Calculated properties

At the SCAN level, a sheet of MoSeTe (space group P3m1, trigonal) (2 monolayers) (remark: doubtful) shows an EA of 4.91 eV. At the PBEsol level, ZrWO5 (space group Pm, monoclinic) shows a unit-cell edge length a of 3.884 Å, a cell parameter along the b axis of 3.782 Å, a c-axis length of 6.561 Å, a ρ of 6.176 g/cm^3, a mean distance to the closest neighbouring atom of 1.891 Å and a mean bond length at the W site for 6-fold coordination of 1.918 Å. At the HSE06@PBE level, a sheet of CdI2-type SnSe2 (3 monolayers) shows an ionization energy of 6.34 eV. According to r2SCAN+D3(BJ), Cd2TeS (space group P-4m2) has an electron effective mass of 0.11 m0. At the PBE level, the (010) surface of Pt5NiSi3 (space group Amm2) (22.5 Å film) (remark: doubtful: it includes the strain energy of another functional's geometry) shows a surface energy per unit area of 1.39 J m-2. According to PBEsol, the (11-20) surface of Pb5S4Se (space group R-3m) (4.2 Å film) has a surface energy per unit area of 0.26 J m-2. According to PBEsol, the (010) face of FePdNi (space group Imm2, orthorhombic) (5.3 Å slab) has an electronic density of states near the Fermi level (within about 0.2 eV) of 1.229 states/eV per atom, a spin polarization near the Fermi level of -67.90 % and a maximum spin magnetic moment on a single atom of 3.050 μB. At the PBE level, Li2HgI4 (space group P-42m, tetragonal) shows an elastic modulus C33 of 14.71 GPa, an elastic modulus C44 of 7.61 GPa, a Γ-point frequency of the computational cell's topmost phonon branch of 280.9 cm-1, a Poisson's ratio νH in the Hill approximation of 0.297, a longitudinal sound speed in the polycrystalline material of 1.921 km s⁻¹ and a transverse sound velocity vt of the polycrystalline aggregate of 1.033 km s⁻¹. At the RPBE level, Au substituting for Rh in RhCuAl4 (space group I422) (1 in 4) shows an electronic density of states near the Fermi level (within about 0.4 eV) of 0.405 states/eV per atom. At the MACE-MPA-0 (machine-learned potential) level, a neutral As vacancy in InGaPAs (space group R3m, rhombohedral) (biaxially strained by +1.5% in the (0001) plane (ordered-cell indices), supercell of 28 atoms, chemical potentials of the pure elements) shows a defect formation enthalpy ΔHf of 0.96 eV. According to PBE+D3(BJ), a sheet of PdPtCl4 (space group Pc) (2 layers) has a cleavage energy of 0.37 J m-2. According to PBE0@PBE, the (110) face of beta-Y2Si2O7 (space group C2/m, monoclinic) (5.4 Å slab) has a computed Eg (direct) of 6.145 eV.